First-principles data

hexagonal ordered W0.25Mo0.75Te2 in P-6m2; rev-vdW-DF2; calculated bandgap energy 0.71 eV